Computed values

formula & space group & functional & remark & mixing enthalpy with respect to Cmm2 Ni$_{4}$TiSi$_{3}$ and Cmm2 Pt$_{4}$TiSi$_{3}$ [meV per atom] \\
\hline
NiPt3TiSi3 & Cmm2 & SOGGA & doubtful: it includes the strain energy of another functional's geometry & -19.36 \\